First-principles data

We ran ωB97M-V//r²SCAN+rVV10 on the reaction F* + HfCl4 → Cl* + HfFCl3 at a full inhibitor layer of aniline (bound by aniline → aniline*; 3.3 per nm²) on a-HfO<sub>2</sub> with 6.7 F/nm² (1.19 nm² periodic slab model) (remark: not checked against measurements; one patch of a glass that a learned potential made; the slab has a lower form; the top may be a constrained point on the way into the layer) and found that its apparent activation energy relative to the separated reactants is -0.20 eV.
When MoCl5 adsorbed on a full inhibitor layer of phenol (bound by phenol → C6H5O* + ½ H2; 2.7 per nm²) on bare W(110) (1.48 nm² cell) is calculated with transition-state theory on optB88-vdW//r²SCAN+rVV10 (remark: not checked against measurements; with estimated vibrations), the k<sub>B</sub> T² d ln k<sub>des</sub>/dT for molecular desorption at 400 °C is 1.81 eV, the log10(k<sub>des</sub>/s⁻¹) for molecular desorption at 250 °C is 1.2, the log10(k<sub>des</sub>/s⁻¹) for molecular desorption at 400 °C is 5.1 and the log10(k<sub>des</sub>/s⁻¹) for molecular desorption at 550 °C is 7.6.
When the reaction F* + MoCl5 → Cl* + MoFCl4 on fluorine-terminated TiN(111) with fluorine on every site that the next nitrogen layer would occupy (0.93 nm² periodic slab, gas held at 10 Pa) is calculated with transition-state theory on r²SCAN+rVV10 (remark: this method missed its lab check on sticking probabilities; an approximate top, which may be no true saddle; with estimated vibrations), the Arrhenius activation energy referenced to the adsorbed state at 250 °C is 0.92 eV, the log10 of the first-order pre-exponential factor for reaction of the adsorbed species in s⁻¹ at 250 °C is 11.8, the log10 of the first-order rate constant for reaction of the adsorbed species, in s⁻¹, at 250 °C is 2.9, the log10 of the reverse rate constant in s⁻¹ at 250 °C is -0.3 and the log10 of the fraction of impinging molecules that react at 250 °C is -6.9.
We ran rev-vdW-DF2//r²SCAN+rVV10 on MoCl5 adsorbed on β-Si<sub>3</sub>N<sub>4</sub>(0001) surface with 6.0 Cl atoms and 6.0 NH groups per nm² (1.50 nm² periodic slab model) (remark: not checked against measurements) and found that its energy of molecular adsorption, with negative values meaning bound is -0.34 eV.
We ran r²SCAN+rVV10 on the reaction Cl* + HfCp(NMe2)3 → NMe2* + Hf(C5H5)Cl(NMe2)2 (HfCp(NMe2)3 = (cyclopentadienyl)tris(dimethylamido)hafnium) on chlorine-functionalized SiO<sub>2</sub>(101) in the α-cristobalite phase with 4.9 Cl per nm² (1.63 nm² periodic slab model) and found that its lower bound on ν<sub>imag</sub> of the transition state is 75 cm-1 and its zero-point vibrational energy (ZPVE) correction to the transition-state energy vs separated reactants is 0.07 eV.
When the reaction [C2H3O2]* + HfI4 → I* + [C2H3O2]HfI3* at a full inhibitor layer of acetic acid (bound by AcOH → C2H3O2* + ½ H2; 6.7 per nm²), less one molecule per cell, on clean Cu(111) (1.48 nm² periodic slab, gas held at 10 Pa) is calculated with transition-state theory on rev-vdW-DF2//r²SCAN+rVV10 (remark: not checked against measurements; from a constrained structure, not a true saddle; the top may be a constrained point on the way into the layer; with estimated vibrations), the log10 of the first-order rate constant for reaction of the adsorbed species, in s⁻¹, at 250 °C is 5.2.
When the reaction C2H5* + H2 → C2H6 + H* at a full inhibitor layer of iodoethane (bound by EtI → C2H5* + I*; 2.6 per nm²) on clean Mo(110) (1.54 nm² periodic slab, gas held at 10 Pa) is calculated with transition-state theory on r²SCAN+rVV10 (remark: this method missed its lab check on layers' densities and losses; a lower path may exist; the saddle may be that of another motion), the Arrhenius activation energy referenced to the adsorbed state at 250 °C is 0.49 eV, the log10 of the first-order pre-exponential factor for reaction of the adsorbed species in s⁻¹ at 250 °C is 9.8, the log10 of the first-order rate constant for reaction of the adsorbed species, in s⁻¹, at 250 °C is 5.1, the log10 of the reverse rate constant in s⁻¹ at 250 °C is -0.4 and the log10 of the fraction of impinging molecules that react at 250 °C is -7.0.
We ran RPBE//r²SCAN+rVV10 on the reaction MeSO3H → O3SMe* + H* (by O-H scission; MeSO3H = methanesulfonic acid) on clean Ru(0001) (1.01 nm² periodic slab model) (remark: r2SCAN+rVV10 missed its lab check on barriers; a lower, reacted state exists) and found that its E<sub>TS</sub> − E<sub>IS</sub>, with the adsorbed state as initial state (IS) is 0.16 eV.
We ran transition-state theory on r²SCAN+rVV10 on the reaction MoCl5 → MoCl4* + Cl* at a full inhibitor layer of butanethiol (bound by BuSH → C4H9S* + ½ H2; 5.4 per nm²) on bare Pt(111) (1.67 nm² cell, gas at 10 Pa) (remark: not checked against measurements; an unconfirmed saddle; each molecule is taken to wait as the bound ion; includes a rearrangement of the surface; the adsorbed precursor is ionized, so this holds only at about one per cell; the inhibitors move aside, over an unknown barrier; the product can fall back, so it assumes a further step that takes 1 s; with estimated vibrations) and found that its lg(r<sub>net</sub> / s⁻¹) per site, competing pathways excluded, T = 250 °C is -17.9, its lg(r<sub>net</sub> / s⁻¹) per site, competing pathways excluded, T = 400 °C is -16.8 and its lg(r<sub>net</sub> / s⁻¹) per site, competing pathways excluded, T = 550 °C is -16.2.